Calculations on TaVN2 (Pmm2) with HSE yield a lowest optical phonon at the zone centre (negative if imaginary) of 247.1 cm⁻¹.

Calculations on TiGaSi (Cmcm) with HSE yield a bulk modulus of 131 GPa.